| Formula | Space group | Functional | Calculated density [g/cc] | Total DOS at the Fermi energy [per eV per atom] |
|---|---|---|---|---|
| HoThAl4 | I-4m2 | r²SCAN | 6.08 | 0.307 |